DFT results

amorphous-phase InGaZnO4, O atom (neighbours Zn at 1.88 Å (which has 4 O), Zn at 2.02 Å (4 O), Zn at 2.02 Å (4 O), In at 2.30 Å (4 O); 2.54 Å from the defect) at an O vacancy holding two H (charge 0; as two H on metals; the missing O was bonded to 2 In, 1 Ga and 1 Zn; nearest metals In at 2.1 Å, Zn at 2.2 Å, Ga at 2.3 Å, In at 2.6 Å and Zn at 3.0 Å); r²SCAN (remark: such values missed their lab check; a learned potential made the glass); quadrupole coupling C_Q of ¹⁷O 3.18 MHz; field-gradient asymmetry η 0.76